{"compound": "bare W(110)", "system": "Cl atom (in Cl3Mo; bonded to Mo, and to W of the surface) of the adsorbed product of the step MoCl4* → MoCl3* + Cl* (earlier: MoCl5 dissociates at its bond to Cl), coverage 0.88 per nm²", "method": "r2SCAN+rVV10", "remark": "the product may have lower forms", "d(Cl–Mo) [Å]": 2.39, "Cl–W bond length to the surface [Å]": 2.57, "Δz above the uppermost heavy atom of the adsorbate-free surface [Å]": 2.6}
{"compound": "OH-terminated α-cristobalite SiO2(101) bearing 4.9 single Si–OH groups per square nanometer", "system": "Cl atom (in ClH3MoO3; bonded to Mo) of the adsorbed product of the step O-MoCl2(OH)2* + H2O → O-MoCl(OH)3* + HCl (earlier: MoCl5 binds at O-H and loses Cl as HCl, then H2O replaces the grafted group's Cl with OH, releasing HCl (twice)), 0.61 nm⁻² coverage", "method": "r2SCAN+rVV10", "remark": "the product may have lower forms", "d(Cl–Mo) [Å]": 2.37, "Δz above the uppermost heavy atom of the adsorbate-free surface [Å]": 3.1}
{"compound": "uncovered (0001) face of ruthenium", "system": "Cl atom (in ClMoO; bonded to Mo) of reacted MoOCl4 (split into ClMoO (on Ru) and 3 × Cl (on Ru)), 0.99 nm⁻² coverage", "method": "r2SCAN+rVV10", "remark": "other products may be lower", "d(Cl–Mo) [Å]": 2.28, "Δz above the uppermost heavy atom of the adsorbate-free surface [Å]": 3.5}